Simulation summary

| formula | symmetry | theory | result | expt. |
|---|---|---|---|---|
| fcc Pd | - | GGA-PBE | ρ 11.51 g/cm3; average distance from each atom to its closest neighbor 2.790 angstrom; unit cell dimension a 3.945 angstrom; average distance from the Pd site to its 12 nearest neighbors 2.790 angstrom | density 12 g/cm³ (at STP), a = 3.89 Å (fcc, 298 K) |
| tetragonal TiPbO₃ | P4mm, #99 | GW (G0W0@LDA) | calculated bandgap 3.5 eV | - |